{"compound": "NaScTi₁₅O₃₂", "space_group": "Pmm2", "method": "B3LYP, of the electrons alone, at long wavelengths", "optical refractive index": 1.931, "birefringence": 0.734}
{"compound": "MoSb₂O₆", "space_group": "Aea2", "method": "r2SCAN, of the electrons alone, at long wavelengths", "optical refractive index": 2.371, "birefringence": 0.188}
{"compound": "Nb6V3O11", "space_group": "P-3m1", "method": "HSE06, on the structure from r2SCAN+U, of the electrons alone, at long wavelengths", "optical refractive index": 2.885, "birefringence": 0.009}
{"compound": "La2Ga3AlN6", "space_group": "P1", "method": "PBEsol, of the electrons alone, at long wavelengths", "optical refractive index": 2.596, "birefringence": 0.102}